WS2, neutral W antisite on the S site in a sheet, 36 atoms/cell | PBE | height between the outermost atoms: 3.503 Å | mean outward shift of the defect site's first shell of neighbours: 0.019 Å | largest shift of a host atom: 0.097 Å
Rb3Bi, (0001) film, about 12 Å thick, with Cs for the outermost Rb | HSE03 | computed smallest direct gap: 0.488 eV